Simulation summary

Task: estimate the ωB97X-D3(BJ) result for gaseous Cu(nacnac)(NH3) (name: ammine(N,N'-dimethyl-2,4-pentanediiminato)copper).
Answer: minimum Cu–N distance between central atom and ligand 1.949 Å, longest Cu–N distance from the central atom to a ligand 2.047 Å, smallest angle subtended at copper by two bonded nitrogen atoms 103 deg and widest N–Cu–N angle 131 deg

Task: estimate the PBE0-D3(BJ) result for gaseous Cu(nacnac)(PMe3) (nacnac: N,N'-dimethyl-2,4-pentanediiminato).
Answer: min. d(Cu-N) (central atom–ligand) 1.933 Å, longest Cu–N coordination distance at the Cu center 1.937 Å, d(Cu-P), centre to ligand 2.135 Å, IAO atomic charge at the Cu centre 0.63 e and q_Bader(Cu), central atom 0.48 e